DFT results

- Nb-Rh-Al compound NbRh2Al, slab cut parallel to the (110) plane, approximately 8 Å thick: DFT-HSE06 calculated band-gap energy 0.00 eV
- 1T-zirconium(IV) telluride in P-3m1: r2SCAN-L N(E) within ~0.4 eV of EF 0.284 states/eV per atom
- Ge2SbTe4 in P-1, I substituting for Te (5-fold site), 1 in 20: DFT-HSE06 energy of substitution -0.59 eV
- chalcopyrite silver gallium disulfide: HSE12 calculated largest gap near EF 2.640 eV, calculated occupied-unoccupied gap 2.640 eV; vs expt.: band gap = 2.7 eV
- trigonal InBaTeO6(11-20) surface in P312, 10.9 Å thin film: DFT-PBEsol surface energy per unit area 0.94 J/m^2
- tetragonal Ti-Ni-Al compound Ti2NiAl(100) surface in I4/mmm, 4.1 Å thin film: DFT-PBEsol calculated band-gap energy 0.00 eV
- tetragonal Ti-Mo-Al compound TiMo5Al2 in P-4m2, Si substituting for Al, 1 out of 8: DFT-PBEsol N(E) within ~0.4 eV of EF 0.590 states/eV per atom
- cubic titanium telluride (Ti3Te) in Pm-3m, (111) facet, 11.8 Å thin film: DFT-PBEsol WF 3.92 eV
- monoclinic ordered NaSbSe0.5S1.5 in Pm: PET-OMat-S (machine-learned potential) formation energy from the elements -0.64 eV atom⁻¹
- tetragonal TaCo2LaBa2O8 in P4/mmm: DFT-PBEsol N(E) within ~0.4 eV of EF 0.431 states/eV per atom, spin polarization near the Fermi level -74.72 %, largest atomic spin magnetic moment 2.040 μ_B
- orthorhombic Ta-Sn compound TaSn2 in Fddd: PET-MAD-S 1.6 (machine-learned potential) formation energy from the elements 0.00 eV atom⁻¹
- Sn4Ge4TeSSe6 in Pm: GLLB-SC calculated band-gap energy 0.44 eV
- monoclinic lutetium digermanate in C2/m, neutral Lu vacancy, supercell size: 33 atoms, reference: pure elements: r2SCAN-L (remark: doubtful: it includes the strain energy of another functional's geometry) formation enthalpy 14.82 eV
- ringwoodite (dimagnesium silicate), Cu substituting for Si, 1 out of 8: RS-DDH calculated largest gap near EF 5.005 eV, calculated occupied-unoccupied gap 3.324 eV, total spin moment per cell 3 μ_B, largest atomic spin magnetic moment 1.172 μ_B; vs expt.: undoped Mg2SiO4 (forsterite, Pnma): band gap = 8.4 eV (single crystal)
- trigonal sodium magnesium copper fluoride (NaMgCuF6) in P312, neutral F vacancy, supercell size: 27 atoms, reference: pure elements: r2SCAN+rVV10 formation enthalpy 2.72 eV
- tetragonal zinc gallium oxide in I4_1/amd, Mo substituting for Zn, 1 out of 4: DFT-r2SCAN unit-cell edge length a 6.031 angstrom, unit-cell parameter c 8.249 angstrom, ⟨dNN⟩ (dopant site, 4-fold coordination) 2.080 angstrom, ΔV_atom/V_atom 3.172 %
- hexagonal rubidium telluride (RbTe) in P-62m, neutral Rb vacancy (site 1 of 2), 36-site supercell: HISS (remark: doubtful) total spin moment per cell 1 μ_B
- rhombohedral Mg-Rh-Bi compound MgRh2Bi4 in R-3m: rev-vdW-DF2 N(E) within ~0.2 eV of EF 0.497 states/eV per atom
- RbBeCl3 in C2/m, neutral H interstitial, 30-atom cell: HSE12s calculated largest gap near EF 4.621 eV, calculated occupied-unoccupied gap 4.621 eV, total spin moment per cell 1 μ_B, largest atomic spin magnetic moment 0.783 μ_B
- zirconium oxide (Zr2O), slab cut parallel to the (010) plane, approximately 8 Å thick: DFT-r2SCAN calculated band-gap energy 0.00 eV
- ZnTi2N MAX phase, Bi substituting for Ti, 6.25% Bi-doped: OFR2 N(E) within ~0.4 eV of EF 0.479 states/eV per atom
- monoclinic Zr4BTe4(010) surface in C2/m, 5.6 Å thin film: DFT-PBEsol surface energy per unit area 1.15 J/m^2
- hexagonal Mg-Cu-Al compound Mg14CuAl in P-6m2: DFT (LDA) N(E) within ~0.4 eV of EF 0.301 states/eV per atom
- AuSb4Te7 in P-3m1, Sn substituting for Sb (site 2 of 2), 1 in 12: HSE06+D3(BJ) N(E) within ~0.4 eV of EF 0.310 states/eV per atom
- tetragonal Mg-Hf-Bi compound MgHfBi(100) surface in P4/nmm, 10.8 Å thin film: DFT-PBEsol calculated band-gap energy 0.00 eV
- CaAu2Zn5 in Immm, neutral Au-on-Zn antisite (10-fold site), 24-atom cell: DFT-r2SCAN N(E) within ~0.4 eV of EF 0.366 states/eV per atom
- orthorhombic Sr2OTe(110) surface in Cmcm, 4.1 Å thin film: DFT-PBEsol ionization energy 3.85 eV
- trigonal ordered WSSe0.5Te0.5 in P3m1, As substituting for Te (site 2 of 2), 1 out of 6: rVV10 calculated occupied-unoccupied gap 0.000 eV
- Hg2ZnO3 in Cmc21, (100) surface, 10.5 Å film: DFT-r2SCAN CBM depth below vacuum 4.71 eV
- tetragonal Co2CaSiP in I4mm, neutral Si vacancy, supercell size: 25 atoms, reference: pure elements: DFT-r2SCAN formation enthalpy 2.84 eV
- orthorhombic Ti-Mo-Pt-Al compound TiMo5PtAl in Pmm2, neutral Ti vacancy, 32-site supercell: DFT-r2SCAN average outward displacement of the defect's nearest neighbors -0.028 angstrom, largest atomic shift in the host crystal 0.173 angstrom
- Y4Al2O9 in P21/c, neutral Y vacancy (site 4 of 4), 60-atom cell, from the pure elements: SevenNet-0 (machine-learned potential) formation enthalpy 12.76 eV